Computed values

compound, symmetry, functional, result
La2GeBr2, P-3m1, r²SCAN+rVV10, electron density of states mass 1.2 m_e; effective density of conduction states at 300 K 3.2e+19 per cm³; distance to the next conduction band 1.69 eV; hole mass 1.8 m_e; hole density of states mass 5.6 m_e; effective density of valence states at 300 K 3.3e+20 per cm³
AsOBr, C2, r²SCAN+rVV10, electron density of states mass 1.1 m_e; effective density of conduction states at 300 K 2.7e+19 per cm³; distance to the next conduction band 1.29 eV; hole mass 1.1 m_e; hole density of states mass 2.0 m_e; effective density of valence states at 300 K 7e+19 per cm³
Ba2AmS6, P4_2/nmc, r²SCAN+rVV10, electron density of states mass 7.3 m_e; effective density of conduction states at 300 K 4.9e+20 per cm³; distance to the next conduction band of its spin 0.00 eV; distance to the conduction bottom of the other spin 1.26 eV; hole mass 1.1 m_e; hole density of states mass 2.5 m_e
CdReO4Cl, C2/m, r2SCAN, electron density of states mass 6.7 m_e; effective density of conduction states at 300 K 4.3e+20 per cm³; distance to the next conduction band 0.14 eV; hole mass 6.9 m_e; hole density of states mass 7.6 m_e; effective density of valence states at 300 K 5.2e+20 per cm³
YAuSe2, Pc, r2SCAN, electron density of states mass 0.93 m_e; effective density of conduction states at 300 K 2.2e+19 per cm³; distance to the next conduction band 0.64 eV; hole mass 0.53 m_e; hole density of states mass 3.1 m_e; effective density of valence states at 300 K 1.4e+20 per cm³
KSrHgBi, F-43m, r²SCAN+rVV10, electron density of states mass 1.4 m_e; effective density of conduction states at 300 K 4.2e+19 per cm³; distance to the next conduction band 0.26 eV; hole mass 0.35 m_e; hole density of states mass 2.0 m_e; effective density of valence states at 300 K 7.3e+19 per cm³
KCeCr2O8, P-3m1, r²SCAN+U, electron density of states mass 4.3 m_e; effective density of conduction states at 300 K 2.3e+20 per cm³; distance to the next conduction band of its spin 0.00 eV; distance to the conduction bottom of the other spin 0.03 eV; hole density of states mass 28 m_e; effective density of valence states at 300 K 3.7e+21 per cm³
RbIn3S5, P2/m, r²SCAN+rVV10, electron density of states mass 0.63 m_e; effective density of conduction states at 300 K 1.3e+19 per cm³; distance to the next conduction band 0.61 eV; hole mass 2.4 m_e; hole density of states mass 4.9 m_e; effective density of valence states at 300 K 2.7e+20 per cm³
Cs2CuMnBr6, P4/nmm, r²SCAN+U+rVV10, electron density of states mass 2.4 m_e; effective density of conduction states at 300 K 9.3e+19 per cm³; distance to the next conduction band of its spin 0.00 eV; distance to the conduction bottom of the other spin 2.58 eV; hole mass 0.73 m_e; hole density of states mass 1.2 m_e
Cs2ScF5, P4/mmm, r2SCAN, electron density of states mass 9.3 m_e; effective density of conduction states at 300 K 7.1e+20 per cm³; distance to the next conduction band 0.00 eV; hole mass 17 m_e; hole density of states mass 10 m_e; effective density of valence states at 300 K 8.2e+20 per cm³
Sr2Se3, C2/c, r²SCAN+rVV10, electron density of states mass 2.6 m_e; effective density of conduction states at 300 K 1.1e+20 per cm³; distance to the next conduction band 0.00 eV; hole mass 1.2 m_e; hole density of states mass 5.1 m_e; effective density of valence states at 300 K 2.9e+20 per cm³
β-Ba3Ge4, -, r2SCAN, electron density of states mass 0.71 m_e; effective density of conduction states at 300 K 1.5e+19 per cm³; distance to the next conduction band 0.19 eV; hole mass 1.4 m_e; hole density of states mass 4.0 m_e; effective density of valence states at 300 K 2e+20 per cm³